Crystal & Symmetry & Case & Method & Remark & Result \\
\hline
intermetallic Mg2Cu & Fddd & cell axes in order of increasing length a, b, c & r2SCAN meta-GGA & not checked against measurements & ballistic conductance per area (across the (001) plane) 0.478 ×10¹⁵ S/m²; ballistic conductance per area (across the (100) plane) 0.591 ×10¹⁵ S/m²; ballistic conductance per area (across the (010) plane) 0.533 ×10¹⁵ S/m²; ballistic conductance per area (across the (110) plane) 0.569 ×10¹⁵ S/m²; ballistic conductance per area (across the (101) plane) 0.585 ×10¹⁵ S/m²; ballistic conductance per area (across the (011) plane) 0.518 ×10¹⁵ S/m² \\
intermetallic RbHg2 & Imma & r2SCAN-optimized geometry with lattice parameters a < b < c & LAK & - & ballistic conductance per area (across the (111) plane) 0.352 ×10¹⁵ S/m² \\
L12 ZrRh3 & Pm-3m & crystal structure from r2SCAN & LAK & - & ballistic conductance per area (across the (001) plane) 0.971 ×10¹⁵ S/m²; ballistic conductance per area (across the (110) plane) 1.00 ×10¹⁵ S/m²; ballistic conductance per area (across the (111) plane) 1.04 ×10¹⁵ S/m² \\
intermetallic Y2Zn17 & R-3m & crystal structure from r2SCAN & LAK & - & ballistic conductance per area (across the (0001) plane) 0.379 ×10¹⁵ S/m²; ballistic conductance per area (across the (10-10) plane) 0.371 ×10¹⁵ S/m²; ballistic conductance per area (across the (11-20) plane) 0.367 ×10¹⁵ S/m²; ballistic conductance per area (across the (10-11) plane) 0.377 ×10¹⁵ S/m² \\
intermetallic Ba5Al5Pb & P-6m2 & crystal structure from r2SCAN & r2SCAN meta-GGA & - & ballistic conductance per area (across the (0001) plane) 0.126 ×10¹⁵ S/m²; ballistic conductance per area (across the (10-10) plane) 0.153 ×10¹⁵ S/m²; ballistic conductance per area (across the (11-20) plane) 0.161 ×10¹⁵ S/m²; ballistic conductance per area (across the (10-11) plane) 0.163 ×10¹⁵ S/m² \\
Zr3As2 (zirconium arsenide) & Pnma & r2SCAN-optimized geometry with lattice parameters b < c < a & HSE06 hybrid DFT & - & ballistic conductance per area (across the (111) plane) 0.217 ×10¹⁵ S/m² \\
Pd2In & Pnma & r2SCAN structure, axes b < a < c & LAK & - & ballistic conductance per area (across the (001) plane) 0.673 ×10¹⁵ S/m²; ballistic conductance per area (across the (100) plane) 0.459 ×10¹⁵ S/m²; ballistic conductance per area (across the (010) plane) 0.613 ×10¹⁵ S/m²; ballistic conductance per area (across the (110) plane) 0.566 ×10¹⁵ S/m²; ballistic conductance per area (across the (101) plane) 0.513 ×10¹⁵ S/m²; ballistic conductance per area (across the (011) plane) 0.668 ×10¹⁵ S/m² \\
BaGe (barium germanide) & Cmcm & r2SCAN-optimized geometry with lattice parameters c < a < b & r2SCAN meta-GGA & - & ballistic conductance per area (across the (111) plane) 0.123 ×10¹⁵ S/m² \\
CaF2-type NiSi2 & - & - & DFT (PBEsol) & not checked against measurements & ballistic conductance per area (across the (001) plane) 0.544 ×10¹⁵ S/m²; ballistic conductance per area (across the (110) plane) 0.575 ×10¹⁵ S/m²; ballistic conductance per area (across the (111) plane) 0.613 ×10¹⁵ S/m²; ballistic conductance per area (mean over all planes) 0.582 ×10¹⁵ S/m² \\
C49 HfSi2 & Cmcm & - & RPBE & not checked against measurements & ballistic conductance per area (across the (111) plane) 0.389 ×10¹⁵ S/m²; ballistic conductance per area (mean over all planes) 0.350 ×10¹⁵ S/m² \\
intermetallic ZrBe2 & P6/mmm & - & LAK & not checked against measurements; the lattice has imaginary phonons at 295 K in one or more functionals & ballistic conductance per area (across the (0001) plane) 0.927 ×10¹⁵ S/m²; ballistic conductance per area (across the (10-10) plane) 0.666 ×10¹⁵ S/m²; ballistic conductance per area (across the (11-20) plane) 0.681 ×10¹⁵ S/m²; ballistic conductance per area (across the (10-11) plane) 0.842 ×10¹⁵ S/m²; ballistic conductance per area (mean over all planes) 0.781 ×10¹⁵ S/m² \\
Hg & R-3m & crystal structure from r2SCAN & r2SCAN + spin-orbit coupling & the lattice has imaginary phonons at 295 K in one or more functionals & ballistic conductance per area (across the (0001) plane) 0.697 ×10¹⁵ S/m²; ballistic conductance per area (across the (10-10) plane) 0.565 ×10¹⁵ S/m²; ballistic conductance per area (across the (11-20) plane) 0.550 ×10¹⁵ S/m²; ballistic conductance per area (across the (10-11) plane) 0.591 ×10¹⁵ S/m² \\
Li2Ca2Ta3O10 (lithium calcium tantalum oxide) & I4/mmm & crystal structure from r2SCAN & HSE06 hybrid DFT & - & ballistic conductance per area (across the (001) plane) 0.00525 ×10¹⁵ S/m²; ballistic conductance per area (across the (100) plane) 0.205 ×10¹⁵ S/m²; ballistic conductance per area (across the (110) plane) 0.208 ×10¹⁵ S/m²; ballistic conductance per area (across the (101) plane) 0.203 ×10¹⁵ S/m²; ballistic conductance per area (across the (111) plane) 0.207 ×10¹⁵ S/m² \\
BiReO4 (bismuth rhenium oxide) & Cmcm & r2SCAN-optimized geometry with lattice parameters a < c < b & DFT (PBEsol) & - & ballistic conductance per area (across the (111) plane) 0.439 ×10¹⁵ S/m² \\
orthorhombic NiSi & Pnma & - & RPBE & not checked against measurements & ballistic conductance per area (across the (001) plane) 0.500 ×10¹⁵ S/m²; ballistic conductance per area (across the (100) plane) 0.644 ×10¹⁵ S/m²; ballistic conductance per area (across the (010) plane) 0.566 ×10¹⁵ S/m²; ballistic conductance per area (across the (110) plane) 0.609 ×10¹⁵ S/m²; ballistic conductance per area (across the (101) plane) 0.625 ×10¹⁵ S/m²; ballistic conductance per area (across the (011) plane) 0.563 ×10¹⁵ S/m² \\
Sr3Al2Si2 (strontium aluminum silicide) & Immm & r2SCAN-optimized geometry with lattice parameters a < b < c & DFT (PBEsol) & - & ballistic conductance per area (across the (111) plane) 0.243 ×10¹⁵ S/m² \\
intermetallic CaHg2 & P6/mmm & crystal structure from r2SCAN & DFT (PBEsol) & - & ballistic conductance per area (across the (0001) plane) 0.505 ×10¹⁵ S/m²; ballistic conductance per area (across the (10-10) plane) 0.448 ×10¹⁵ S/m²; ballistic conductance per area (across the (11-20) plane) 0.456 ×10¹⁵ S/m²; ballistic conductance per area (across the (10-11) plane) 0.519 ×10¹⁵ S/m² \\
B2 HfRh & - & crystal structure from r2SCAN & r2SCAN + spin-orbit coupling & the lattice has imaginary phonons at 295 K in one or more functionals & ballistic conductance per area (across the (001) plane) 1.09 ×10¹⁵ S/m²; ballistic conductance per area (across the (110) plane) 1.19 ×10¹⁵ S/m²; ballistic conductance per area (across the (111) plane) 1.24 ×10¹⁵ S/m² \\
AlB2-type YB2 & P6/mmm & r2SCAN structure & r2SCAN + spin-orbit coupling & - & ballistic conductance per area (across the (0001) plane) 0.532 ×10¹⁵ S/m²; ballistic conductance per area (across the (10-10) plane) 0.648 ×10¹⁵ S/m²; ballistic conductance per area (across the (11-20) plane) 0.645 ×10¹⁵ S/m²; ballistic conductance per area (across the (10-11) plane) 0.616 ×10¹⁵ S/m² \\
B31 RhSi & - & at the r2SCAN equilibrium geometry, lattice constants ordered b < a < c & r2SCAN + spin-orbit coupling & - & ballistic conductance per area (across the (111) plane) 0.315 ×10¹⁵ S/m² \\
intermetallic LaZn2 & Imma & r2SCAN-optimized geometry with lattice parameters a < c < b & r2SCAN meta-GGA & - & ballistic conductance per area (across the (111) plane) 0.541 ×10¹⁵ S/m² \\
intermetallic Li2Pt & P6/mmm & crystal structure from r2SCAN & LAK & the lattice has imaginary phonons at 295 K in one or more functionals & ballistic conductance per area (across the (0001) plane) 0.877 ×10¹⁵ S/m²; ballistic conductance per area (across the (10-10) plane) 0.310 ×10¹⁵ S/m²; ballistic conductance per area (across the (11-20) plane) 0.302 ×10¹⁵ S/m²; ballistic conductance per area (across the (10-11) plane) 0.727 ×10¹⁵ S/m² \\
CsCl-type CuBe & - & - & HSE06 hybrid DFT & not checked against measurements & ballistic conductance per area (across the (001) plane) 1.15 ×10¹⁵ S/m²; ballistic conductance per area (across the (110) plane) 1.16 ×10¹⁵ S/m²; ballistic conductance per area (across the (111) plane) 1.23 ×10¹⁵ S/m²; ballistic conductance per area (mean over all planes) 1.18 ×10¹⁵ S/m² \\
Zr2InN MAX phase & - & crystal structure from r2SCAN & DFT (PBEsol) & - & ballistic conductance per area (across the (0001) plane) 0.408 ×10¹⁵ S/m²; ballistic conductance per area (across the (10-10) plane) 0.356 ×10¹⁵ S/m²; ballistic conductance per area (across the (11-20) plane) 0.357 ×10¹⁵ S/m²; ballistic conductance per area (across the (10-11) plane) 0.365 ×10¹⁵ S/m² \\